Calculated properties

According to r2SCAN meta-GGA, substitutional Ce on the Ta site (Ce_Ta) in tantalum(V) nitride (Cmcm) (on the 4c site with 6 N neighbours at a mean 2.08 Å) (remark: this charge state isn't settled) has a Ce site-projected magnetic moment inside the PAW augmentation sphere, defect charge +2 of 0.00 Bohr magnetons.